Calculated properties

BaAs₃ (C2/m, monoclinic), +1.6% biaxial strain in (001), no Poisson relaxation / HSE12s+SOC (remark: doubtful) / calculated E_gap 0.22 eV
orthorhombic tridymite (SiO2) (C2221), -0.8% uniaxial strain along [100] / r²SCAN / lowest zone-center optical phonon frequency (negative if imaginary) 54.52 cm-1
LuCoPO (P4/nmm, tetragonal), (001) biaxial strain, ε = +0.75% / rMS-RPBEl / net magnetic moment μ 0.12 Bohr magnetons per atom
Ga2PbBr6 (R3), -4.5% biaxial strain in the (0001) plane, other dimensions held / r2SCANh / calculated minimum direct band gap 3.696 eV
In₂GaAl₃Sb₆ (P4̄m2, tetragonal) / PBEsol / bulk modulus 50 GPa
Ti₃NbCN₃ (R3m, rhombohedral) / HSE06 / D(E) averaged from about 0.2 eV below to about 0.2 eV above E_F 0.284 states/eV per atom
Ba2PtI (P21/m) / PBEsol / Ba–neighbour distance averaged over the 4 closest atoms 3.265 Å
2H-VSe₂ (P6₃/mmc, hexagonal) / HSE06+D3(BJ) / mean atomic volume 18.8 Å^3/atom
CaO₂ (Cmcm, orthorhombic), (001) biaxial strain, ε = -1.5% / AM05 / E_strain 3.292 meV atom⁻¹ / mean in-plane stress σ_∥ (positive = tensile) -2.413 GPa
MgCd₅S₆ (Cm, monoclinic), (010) biaxial strain, ε = -2.4% / PET-MAD-S 1.6+D3(BJ) (machine-learned potential) / mean atomic volume 24.0 Å^3/atom
Nb2CuCS2 (P3m1), -0.5% biaxial strain in the (11-20) plane / r²SCAN (remark: without LO-TO splitting) / ω_max(Γ) 622 cm-1
BaHfBi2 (R-3m) / rev-vdW-DF2 / Debye temperature (elastic) 169.1 K
Hg₄S₃Se (Pmn2₁, orthorhombic) / TASK / reciprocal of the direction-averaged inverse hole effective mass 0.140 m0
Mg₅NiO₆ (C2/m, monoclinic) / AM05 (remark: doubtful) / reciprocal of the direction-averaged inverse hole effective mass 1.665 m0
SnGe₃ (Pmn2₁, orthorhombic) / PBEsol / D(E) averaged from about 0.4 eV below to about 0.4 eV above E_F 0.091 states/eV per atom
AlZn₃P₂ (C2/m, monoclinic) / PBEsol / Al–neighbour distance averaged over the 6 closest atoms 2.699 Å / Zn–neighbour distance averaged over the 6 closest atoms 2.631 Å
Nb₃CoAl₃Ga₂ (P6̄2m, hexagonal) / MACE-MPA-0 (machine-learned potential) / mean atomic volume 15.2 Å^3/atom
Fr₂CuAgO₄ (Amm2, orthorhombic), under uniaxial strain of +3% in the [100] direction / r²SCAN / mean atomic volume 24.7 Å^3/atom
ScInZnSe₃ (Cmcm, orthorhombic) / TM / calculated E_gap 1.10 eV
CaPd₂PSb (I4mm, tetragonal) / r²SCAN / mean atomic volume 19.6 Å^3/atom
Pb₂HgS₂Se (P3̄m1, trigonal) / PET-OMAD-S (machine-learned potential) / mean atomic volume 24.5 Å^3/atom
TiSiC₂ (Pmc2₁, orthorhombic) / PBEsol (remark: doubtful: it relaxed to a cell whose proportions differ from the given one's by over 8%; without LO-TO splitting) / ω_max(Γ) 838 cm-1
SnSi6C (P-42m) / vdW-DF2 (remark: doubtful: it includes the strain energy of another functional's geometry) / heat of formation 0.37 eV atom⁻¹
Hg₆S₂Te₃Se (Cm, monoclinic) / HSE06 / mean atomic volume 31.1 Å^3/atom
CuNiGe₃O₈ (Cm, monoclinic), (100) biaxial strain, ε = -2.25% / r²SCAN (remark: doubtful: two programs disagree under PBEsol) / net magnetic moment μ 0.23 Bohr magnetons per atom
Ba₂Ni₂Pt (P3̄m1, trigonal) / r²SCAN / mean atomic volume 30.0 Å^3/atom
Ni₃InSn₂ (P6/mmm, hexagonal), (0001) biaxial strain, ε = +1.5% / PBEsol / mean atomic volume 17.1 Å^3/atom
PrMn₂SiGe (Cmcm, orthorhombic) / PBEsol (remark: doubtful) / net magnetic moment μ 1.04 Bohr magnetons per atom
SnPbInI7 (Cm) / HSEsol / calculated minimum direct band gap 2.087 eV
hafnon (HfSiO₄), (001) biaxial strain, ε = +2% / PBEsol / lowest zone-center optical phonon frequency (negative if imaginary) 154.3 cm-1 / relative permittivity ε_r (electronic contribution, averaged over directions) 3.978 / n_avg (long-wavelength limit, mean over directions) 1.995 / signed birefringence (n_ε − n_ω) 0.071; vs expt.: unstrained HfSiO4 (phase not stated): electronic permittivity = 3.8
CsIrSe₂ (R3̄m, rhombohedral), fixed CsIrS₂ cell / LDA / calculated E_gap 0.90 eV
Mg₂ClI₃ (Pm, monoclinic) / HSE06+D3 / mean atomic volume 32.7 Å^3/atom